- wurtzite gallium nitride in P6_3mc: PW91 lowest ω_opt(Γ) (< 0 if imaginary) 136.7 cm-1, ε_∞ (isotropic average) 5.954, n_∞ (orientational average) 2.440 [measured: electronic permittivity 5.4 (wurtzite), refractive index 2.4 (hexagonal)]
- Mg2AsCl in P3m1, under biaxial strain of +2.4% in the (0001) plane, other dimensions fixed: MACE-MPA-0+D3(BJ) (machine-learned potential) lowest ω_opt(Γ) (< 0 if imaginary) 76.21 cm-1
- GeHf2O6 in C2: MACE-MPA-0+D3(BJ) (machine-learned potential) lowest ω_opt(Γ) (< 0 if imaginary) 93.12 cm-1
- zinc-blende ZnS in F-43m, -0.5% biaxial strain in the (001) plane: Stillinger-Weber (force field) lowest ω_opt(Γ) (< 0 if imaginary) 474.2 cm-1
- L12 MgAg3 in Pm-3m, +1.5% biaxial strain in the (001) plane: EAM (force field) lowest ω_opt(Γ) (< 0 if imaginary) 93.82 cm-1
- V2GeSi3 in C2: PET-OMat-S (machine-learned potential) lowest ω_opt(Γ) (< 0 if imaginary) 160.1 cm-1
- rock-salt lithium chloride, -2% equibiaxial strain in (001): r²SCAN+D3(BJ) (remark: doubtful) lowest ω_opt(Γ) (< 0 if imaginary) 225.0 cm-1
- GaB3SbAs3 in R3m: PET-OMat-S (machine-learned potential) lowest ω_opt(Γ) (< 0 if imaginary) 111.8 cm-1
- Ga2TeSe, two-dimensional crystal: PBEsol+D3(BJ) lowest ω_opt(Γ) (< 0 if imaginary) 47.16 cm-1
- Na2Li2TeSe in R3m: GGA-PBE lowest ω_opt(Γ) (< 0 if imaginary) 55.89 cm-1
- GeSnS3Se in P3m1: PET-OMat-S+D3(BJ) (machine-learned potential) lowest ω_opt(Γ) (< 0 if imaginary) 31.35 cm-1
- TiTaC2 in P4/mmm: GGA-PBE lowest ω_opt(Γ) (< 0 if imaginary) 232.7 cm-1
- Sn2ZrBaO7 in Imma: SevenNet-l3i5+D3(BJ) (machine-learned potential) lowest ω_opt(Γ) (< 0 if imaginary) -161.5 cm-1
- TiSeN2S in I-4m2: PET-MAD-S 1.6 (machine-learned potential) lowest ω_opt(Γ) (< 0 if imaginary) -184.2 cm-1
- silica (SiO2) in Imma, under biaxial strain of +1.6% in the (100) plane, other dimensions fixed: GGA-PBE lowest ω_opt(Γ) (< 0 if imaginary) 66.13 cm-1
- Bi2AuAgBa2 in P-6m2, -1% [0001] uniaxial strain: LDA lowest ω_opt(Γ) (< 0 if imaginary) 13.34 cm-1
- Cd6SeS2Te3 in P31m: PET-OMat-S (machine-learned potential) lowest ω_opt(Γ) (< 0 if imaginary) 31.10 cm-1
- MoSeTe in P63mc: rev-vdW-DF2 lowest ω_opt(Γ) (< 0 if imaginary) 24.19 cm-1
- WC-type MoN in P-6m2, -1.5% biaxial strain in the (0001) plane: GGA-PBE lowest ω_opt(Γ) (< 0 if imaginary) 497.3 cm-1
- SnZnTe2, sheet: PET-MAD-S 1.6 (machine-learned potential) lowest ω_opt(Γ) (< 0 if imaginary) 26.63 cm-1
- Pt2Pd4Si3 in Amm2: PET-OMat-S (machine-learned potential) lowest ω_opt(Γ) (< 0 if imaginary) 48.32 cm-1
- lead dihydride (PbH2) in Pnma: GGA-PBEsol lowest ω_opt(Γ) (< 0 if imaginary) -335.6 cm-1
- V2PtNiSi2 in R3m: PET-OMat-S (machine-learned potential) lowest ω_opt(Γ) (< 0 if imaginary) 98.87 cm-1
- ZnMnMgN3 in Cc: PET-OMat-S (machine-learned potential) lowest ω_opt(Γ) (< 0 if imaginary) 116.0 cm-1